Calculated properties

GGA-PBEsol gives Ba1 Ca1 O1 Sb2 Sr2 (No. 107) a conduction-band effective mass of 0.19 m_0. LDA gives Br6 Cs2 Hg1 Sn1 (No. 148) (remark: doubtful: the gap is so narrow that the bands may be inverted) a conduction-band effective mass of 0.19 m_0. rVV10 predicts that Cl2 Sn1 (No. 12) has a conduction-band effective mass of 0.44 m_0. r²SCAN gives O8 Pb1 Sr1 Zr3 (No. 8) (remark: doubtful) a conduction-band effective mass of 1.80 m_0.